DFT results

CH3CH(CH3)NC(CH3)NC(CH2)CH3 on Cu(111) was studied in rev-vdW-DF2, where its shortest C–Cu bond length between adsorbate and surface equals 2.25 Å, its shortest N–Cu bond length between adsorbate and surface equals 1.99 Å, its maximum C-C bond length within the adsorbate equals 1.53 Å and its r_max(C–N), adsorbate-internal bonds equals 1.48 Å.